- Ag1 Se3 Th1 Tl1 in Cmcm: r²SCAN+rVV10 mean Bader basin volume (Tl) 30.0 Å³, mean Bader basin volume (Ag) 20.3 Å³, mean Bader basin volume (Th) 21.7 Å³, mean Bader basin volume (Se) 31.6 Å³